[transition-state theory on r2SCAN+rVV10 (no better than guessing on published processes)] pair of bare Mo(110) and, as its reference, amorphous SiO2 with 4.1 OH/nm², initial uptake of MoCl5 after the inhibitor benzaldehyde (100 Pa; a full layer wherever it stays), P_prec = 10 Pa (remark: this method missed its lab check on sticking probabilities; first steps on ideal surfaces, not a film's selectivity; one patch of a glass that a learned potential made; the slab has a lower form; this approach missed its lab check on selectivity; uptake on Mo(110) may be too high; uptake on SiO2 may be too low): log10 uptake rate on Mo(110) minus log10 uptake rate on SiO2 at 250 °C = 1.0, log10 uptake rate on Mo(110) minus log10 uptake rate on SiO2 at 400 °C = 1.8, log10 uptake rate on Mo(110) minus log10 uptake rate on SiO2 at 550 °C = 2.2